Computed values

single Ti adatom supported on a WSe2 monolayer sheet by r2SCAN+rVV10 (remark: this method missed its lab check on barriers; the search for paths was incomplete) => adatom migration barrier for hopping in the most favorable direction 0.294 eV
near-interfacial oxygen vacancy in the GeO2/Ge(110) system, 4.4 Å from interface 1 in a-GeO2, coordinated by 2 Ge by HSE (remark: one site in one model; one charge is only metastable; this method missed its lab check) => Fermi level above the amorphous GeO2 VBM at which charge states +1 and 0 have equal formation energy 2.13 eV, EC − Et (+1/0, a-GeO2) 3.06 eV
rhombohedral LaAlO3 in R-3c, vacancy of Al next to interstitial H, charge -2, C1 symmetry, local vibrational mode: the only one, mainly a stretch of O-H by r²SCAN (remark: the structure changed as it relaxed) => ω_harm 3488 cm⁻¹, harmonic frequency with the defect's H replaced by D 2540 cm⁻¹, harmonic wavenumber after ¹⁶O → ¹⁸O isotopic substitution of one oxygen atom 0.98 Å from the defect's hydrogen 3476 cm⁻¹
molybdenum in Im-3m, cubic, periodically ordered alloy containing 1 Pt_Mo per 16 Mo lattice sites, neutral Mo15Pt supercell, space group Pm-3m by r²SCAN => average lattice constant a (per host unit cell) 3.151 Å